Calculated properties

Compound	Space group	Theory	Remark	ΔEf [eV per atom]
SrMgZn	P4/nmm, #129	AM05	-	-0.13
In2Ga2P3Sb	Cmm2, #35	DFT (LDA)	doubtful: it includes the strain energy of another functional's geometry	-0.19